Formula & Case & Functional & Remark & Result \\
\hline
free-standing (011) slab of polar orthorhombic (Pca21) HfO$_{2}$ with 8 cation layers & polar axis c, with 1 × (O replaced by N on the positive face and O replaced by F on the negative face) per 37 Å² cell & PBEsol on r2SCAN+rVV10 geometries & not checked against measurements & surface formation energy (mean of both faces, relative to the crystal and free HF and NH3 and H2O at 0 K) 1.73 J m⁻²; energy relative to the bulk monoclinic (P21/c) phase and free HF and NH3 and H2O at 0 K 560.7 meV per cation; parent bulk phase energy with the monoclinic (P21/c) bulk set to zero 60.0 meV per cation; E$_{vac}$ at the face with positive polarisation charge referenced to E$_{vac}$ at the face with negative polarisation charge -0.19 eV \\
nonpolar o-phase (Pbcn) ZrO$_{2}$ (110) film with 4 layers of metal ions and vacuum on both sides & indexed on a 5.0 × 5.6 × 5.2 Å cell, bare & r2SCAN on r2SCAN+rVV10 geometries & not checked against measurements; the Pbcn crystal isn't quite a minimum; it may have no barrier to the lower form; only metastable & surface formation energy (mean of both faces) 1.48 J m⁻²; E − E(bulk monoclinic P21/c) 578.2 meV per cation; absolute difference in E$_{vac}$ between the top and bottom surfaces 0.00 eV \\
a free-standing (112) film of 8 cation layers cut from tetragonal (P42/nmc) Hf0.5Zr0.5O2 & indexed on a 3.6 × 3.6 × 5.2 Å cell, Hf and Zr in alternate planes, with 3 H2O taken up on each face per 37 Å² cell & PBEsol on r2SCAN+rVV10 geometries & the same calculation in r2SCAN+rVV10 missed its lab check; it may have no barrier to the lower form; only metastable & surface formation energy (mean of both faces, relative to the crystal and free H2O at 0 K) -0.33 J m⁻² \\